Simulation summary

* orthorhombic Zn2Al3 (Immm, #71), (001) slab, 21.2 Å thick: optB88-vdW density of states within about 0.2 eV of the Fermi level 0.358 states/eV per atom